Calculated properties

TaNb3C4 in Cmmm | r²SCAN | density 9.39 g/cm³ | energy above competing phases 13 meV/atom | cohesive energy 7.87 eV/atom | states at Fermi level 0.33 per eV per atom
Ba6Ni5O15 in R32, rhombohedral | r2SCAN+U | density 6.21 g/cm³ | energy above competing phases 2 meV/atom
Zr2B2C in R-3m, rhombohedral | r²SCAN | density 6.28 g/cm³ | energy above competing phases 35 meV/atom | cohesive energy 7.28 eV/atom | states at Fermi level 0.09 per eV per atom
MnTaNbO6 in P21212 | r2SCAN+U | density 6.63 g/cm³ | energy above competing phases 0 meV/atom
YAlSi2O4N2 in C2/c, monoclinic | r²SCAN | density 4.23 g/cm³ | energy above competing phases 58 meV/atom | cohesive energy 6.49 eV/atom
DyGa in Cmcm, orthorhombic | r²SCAN | density 8.16 g/cm³ | energy above competing phases -41 meV/atom | states at Fermi level 0.55 per eV per atom
SnIF in P21 | r²SCAN | density 5.02 g/cm³ | energy above competing phases 25 meV/atom | cohesive energy 3.25 eV/atom
K3LiBr4 in R-3c | r2SCAN+rVV10 | density 2.86 g/cm³ | energy above competing phases 35 meV/atom | cohesive energy 3.17 eV/atom
TiTaB2 in I41md, tetragonal | r²SCAN | density 9.57 g/cm³ | energy above competing phases 24 meV/atom | cohesive energy 7.15 eV/atom | states at Fermi level 0.34 per eV per atom
Al7O3(PO4)5 in C2, monoclinic | r²SCAN | density 2.64 g/cm³ | energy above competing phases 29 meV/atom | cohesive energy 5.96 eV/atom
Zn2SnP2Te in I-4m2, tetragonal | r2SCAN+rVV10 | density 5.04 g/cm³ | energy above competing phases 16 meV/atom | cohesive energy 3.08 eV/atom
Y3AsN4 in R3m | r²SCAN | density 5.76 g/cm³ | energy above competing phases 80 meV/atom | cohesive energy 5.69 eV/atom
Ga8Te7Se5 in Pm | r2SCAN+rVV10 | density 5.01 g/cm³ | energy above competing phases 18 meV/atom | cohesive energy 3.26 eV/atom
niobium diphosphide (NbP2) in Cmc21, orthorhombic | r²SCAN | density 5.28 g/cm³ | energy above competing phases 62 meV/atom | cohesive energy 5.11 eV/atom | states at Fermi level 0.57 per eV per atom; vs experiment: NbP2 (C2/m): density = 5.392 g/cm³ (X-ray)
YBC5 in Amm2, orthorhombic | r²SCAN | density 3.85 g/cm³ | energy above competing phases 88 meV/atom | cohesive energy 7.10 eV/atom | states at Fermi level 0.09 per eV per atom
CuMgHg2GaTe5 in C2, monoclinic | r²SCAN | density 6.26 g/cm³ | energy above competing phases 26 meV/atom | cohesive energy 2.48 eV/atom
chalcopyrite cadmium tin diphosphide in I-42d, tetragonal | r2SCAN+rVV10 | density 4.83 g/cm³ | energy above competing phases -31 meV/atom | cohesive energy 3.13 eV/atom; vs experiment: density = 4.85 g/cm³ (chalcopyrite, 298 K, X-ray)
KBiTi2O6 in I4mm, tetragonal | r²SCAN | density 5.61 g/cm³ | cohesive energy 5.61 eV/atom; vs experiment: K0.5Bi0.5TiO3 (alloy, tetragonal, P4mm): density = 5.77 g/cm³ (ceramic, 298 K, X-ray density, powder XRD Rietveld)
CaY2Se3 in P-3m1, trigonal | r²SCAN | density 5.13 g/cm³ | energy above competing phases -3 meV/atom | states at Fermi level 0.31 per eV per atom
Tl2CaSe2 in R-3m, rhombohedral | r2SCAN+rVV10 | density 6.78 g/cm³ | energy above competing phases 17 meV/atom | cohesive energy 3.63 eV/atom
Fe2CrW2N5 in R3m, rhombohedral | r²SCAN | density 10.32 g/cm³ | energy above competing phases 22 meV/atom | cohesive energy 5.74 eV/atom
SrPt2AuO6 in Cmmm, orthorhombic | r²SCAN | density 10.00 g/cm³ | energy above competing phases 90 meV/atom | cohesive energy 4.40 eV/atom | states at Fermi level 0.25 per eV per atom
PtVO4 in P21/m, monoclinic | r2SCAN+U | density 7.74 g/cm³
Mg2Ti6Zn in I4/mmm, tetragonal | r2SCAN+rVV10 | density 4.17 g/cm³ | energy above competing phases 31 meV/atom | cohesive energy 3.89 eV/atom | states at Fermi level 0.64 per eV per atom